We ran DFT (PBEsol) on the CsCl-type ruthenium monosilicide(110) surface (thickness t = 6.2 Å) and found that its surface energy per unit area is 1.99 J/m².
When the alpha-hafnium(11-20) surface (thickness t = 6.4 Å) is calculated with DFT (PBE), the surface energy per unit area is 1.85 J/m².
We ran AM05 on the NiAs-type PtSb(11-20) surface (thickness t = 8.5 Å) (remark: doubtful: it includes the strain energy of another functional's geometry) and found that its surface energy per unit area is 0.71 J/m².
When the (010) surface of Al4P2AsSb (space group Cm) (6.1 Å film) is calculated with r2SCAN+rVV10 (remark: doubtful: it includes the strain energy of another functional's geometry), the surface energy per unit area is 0.97 J/m².